Calculated properties

La2HgThO6 in R-3m, #166
functional: r2SCAN
shear modulus: 22 GPa
Young's modulus: 62 GPa

Tl2MgNiAl14F48 in R3m
functional: r2SCAN
bulk modulus: 76 GPa

Ag4Mn3O8 in R-3m, #166
functional: r2SCAN+U
volume: 12 Å³/atom

CaCdSeS in R3m, #160
functional: HSE06+D3
magnetic moment: 0.0 μB/atom

CaTh2CuAs3Te in C2, #5
functional: HSE06
calculated band gap: 1.0 eV

Sc2TcH6 in Fm-3m, #225
functional: r2SCAN
remark: the magnetic order is undecided
magnetic moment: 0.1 μB/atom

(10-14) GaAl(BO3)2 surface in R-3, #148
functional: r2SCAN
ionization potential: 7.8 eV

CaAl2Ge2 in P-3m1
functional: r2SCAN
bulk modulus: 64 GPa

(30-31) Cu6AlSi surface in P-6m2, #187
functional: r2SCAN
surface energy: 1.5 J/m2

EuTa2WS6 in Amm2, #38
functional: HSE06
calculated band gap: 0.3 eV

Ni3InGa2 in P6/mmm, #191, spin-orbit: if heavy
functional: r2SCAN
phonon-limited resistivity at 300 K along the best direction: 3.74 μΩ cm
ratio of the highest to the lowest resistivity by direction: 7.40
phonon-limited resistivity at 77 K by Ziman's formula in r2SCAN, with any correction for spin-orbit coupling: 1.40 μΩ cm
rise of the phonon-limited resistivity with temperature at 300 K in r2SCAN, with any correction for spin-orbit coupling: 0.361 % per K
Drude lifetime of the electrons at 300 K in r2SCAN, with any correction for spin-orbit coupling: 18.3 fs
plasma energy in r2SCAN, with any correction for spin-orbit coupling: 5.51 eV

InAsS in Pnma, #62
functional: HSE06+D3
remark: relaxed again to a volume 8% smaller than its try's, with a line 80% as strong at 187 cm⁻¹
frequency of the strongest infrared line in HSE06: 286 cm⁻¹